With r2SCAN meta-GGA, we obtain for manganese rhodium nitride (Mn₁₂Rh₄N) (P2/m) a Bader volume averaged over Mn sites of 12.0 Å^3, a Bader volume averaged over Rh sites of 19.4 Å^3 and a Bader volume averaged over N sites of 9.6 Å^3.